Calculated properties

| compound | symmetry | case | method | remark | defect formation enthalpy ΔH_f [eV] |
|---|---|---|---|---|---|
| La4Sb3O4 | C2 | neutral Sb vacancy (8-fold site), 33-atom cell, from the pure elements | r2SCAN | - | 0.50 |
| graţianite (Bi2MnS4) | - | neutral bismuth monovacancy (6-fold site), 28-atom cell, from the pure elements | PET-OMat-S (machine-learned potential) | not the ground state | 1.35 |
| trigonal Al2TaHf3C2 | P3m1, no. 156 | neutral hafnium monovacancy (site 1 of 3), 32-atom cell, from the pure elements | r2SCAN | - | 4.63 |
| rhombohedral In3VMg2S8 | R-3m, no. 166 | neutral copper interstitial defect, 28-atom cell, from the pure elements | SevenNet-0 (machine-learned potential) | - | 0.41 |